Simulation summary

| Compound | Symmetry | Case | Theory | Result |
|---|---|---|---|---|
| orthorhombic ZnCd2SSe2 | Cmc2_1, #36 | uniaxial strain ∥ [100]: +2.4% | r²SCAN | m_h* (harmonic average over directions) 0.355 m_0; total energy per atom referenced to zero strain 2.298 meV per atom; σ_uniaxial (tensile > 0) 1.289 GPa |
| tetragonal AlB4N5 | I-4, #82 | - | r²SCAN | volume 6.7 Å³/atom |
| monoclinic HgZnCu4Ge2S2Se6 | Cm, #8 | (001) biaxial strain, ε = +1.5% | PBEsol | computed bandgap 0.00 eV |
| orthorhombic ZnPb3S4 | Pmn2_1, #31 | lattice fixed to that of Pb3SnS4 | HSE06 | mean distance to the closest neighbouring atom 2.608 Å; mean distance d_avg of the 6 nearest atoms from the Zn site 2.873 Å |